[LAK on r2SCAN geometries] amorphous mixed oxide of indium, gallium and zinc in the atomic proportions 1:3:6, H atom (neighbours Zn at 1.64 Å (which has 3 O), Zn at 1.68 Å (3 O); nearest O at 2.85 and 2.92 Å) at an O vacancy holding two H (charge +1; as two H on metals; the missing O was bonded to 4 Zn; nearest metals Zn at 1.8 Å, Zn at 2.1 Å, Zn at 2.5 Å, Zn at 2.8 Å and Ga at 3.4 Å) (remark: a learned potential made the glass; the structure isn't a minimum in HSE06; this form is never the stable one in HSE06): one-third of the trace of the ¹H hyperfine tensor = 4.3 MHz, ¹H hyperfine coupling tensor principal component (smallest in magnitude) = 3.2 MHz, principal value of A(¹H) with the second-largest magnitude = 3.7 MHz, principal ¹H hyperfine coupling constant of greatest magnitude = 5.9 MHz
[r2SCAN+rVV10//rev-vdW-DF2] reaction of adsorbed CoCl2 with adsorbed SiH3 to form adsorbed CoCl and SiH3Cl on Co(0001) (remark: the same calculation in rev-vdW-DF2 missed its lab check; no saddle was found on the path; a reactant or product has no intact minimum): energy barrier of the proposed pathway from the isolated adsorbed reactants = 2.40 eV